At the r2SCAN+SOC level, Cu2CdIn2Se5 (space group Cm) shows a formation enthalpy of -0.59 eV atom⁻¹. According to LAK, Be1 Mg1 Te4 Zn2 (space group R3m, No. 160) (remark: doubtful: it includes the strain energy of another functional's geometry) has a formation enthalpy of -0.59 eV atom⁻¹. According to optPBE-vdW, N6 Nb1 Ti4 Zr1 (space group P3m1, No. 156) has a formation enthalpy of -1.73 eV atom⁻¹. At the DFT (r2SCAN) level, Fr1 O2 Pt1 (space group Cmcm, No. 63) shows a formation enthalpy of -1.01 eV atom⁻¹. According to hybrid DFT (HSE06), F6 Pb1 Pd1 (space group R3̄, No. 148) (remark: doubtful: it relaxed to a cell whose proportions differ from the given one's by over 8%) has a formation enthalpy of -1.81 eV atom⁻¹. According to hybrid DFT (HSE06), CdInGaSe2Te2 (space group C2) has a formation enthalpy of -0.60 eV atom⁻¹. At the hybrid DFT (HSE06) level, Ca1 La1 Pd1 (space group Cmcm, No. 63) shows a formation enthalpy of -0.64 eV atom⁻¹. Experiment gives SnO2 (P42/mnm) a formation enthalpy of -580.7 kJ/mol (tetragonal, 298 K). At the DFT-PBEsol level, rutile SnO2 (space group P42/mnm) shows a formation enthalpy of -1.75 eV atom⁻¹.